First-principles data

Be1 Te2 Zn1 [Pna21, no. 33], interstitial hydrogen atom (H_{i})
functional: r2SCAN, against HSE06's band edges
defect's donor level, below the conduction-band bottom: 1.94 eV
defect's acceptor level, above the valence-band top: 0.84 eV
defect's deepest level, from the nearer band edge: 0.84 eV
formation energy of interstitial H⁺ at the valence-band top: 1.38 eV

Cu2 Mg1 Te4 Ti1 [P-42m, no. 111], interstitial hydrogen atom (H_{i})
functional: r2SCAN+rVV10, against HSE06's band edges
defect's donor level, below the conduction-band bottom: 1.23 eV
defect's acceptor level, above the valence-band top: 0.85 eV
defect's deepest level, from the nearer band edge: 0.85 eV
formation energy of interstitial H⁺ at the valence-band top: 1.28 eV

Be12 C5 Mg1 N2 [R-3m, no. 166], interstitial hydrogen atom (H_{i})
functional: r2SCAN+rVV10, against HSE06's band edges
defect's donor level, below the conduction-band bottom: 0.93 eV
defect's acceptor level, above the valence-band top: 1.36 eV
defect's deepest level, from the nearer band edge: 0.93 eV
formation energy of interstitial H⁺ at the valence-band top: 2.02 eV

Ga1 Sc1 Se1 Te2 [Pnma, no. 62], interstitial hydrogen atom (H_{i})
functional: r2SCAN, against HSE06's band edges
defect's donor level, below the conduction-band bottom: 0.70 eV
defect's acceptor level, above the valence-band top: 0.88 eV
defect's deepest level, from the nearer band edge: 0.70 eV
formation energy of interstitial H⁺ at the valence-band top: 0.92 eV